Calculated properties

According to optB88-vdW, AgF2 (Cmce) has a density of electronic states g(E) within roughly 0.2 eV on either side of the Fermi level of 0.584 states/eV per atom.
At the r²SCAN+rVV10 level, PtSnTaS6 (P3m1) shows a density of electronic states g(E) within roughly 0.2 eV on either side of the Fermi level of 0.222 states/eV per atom.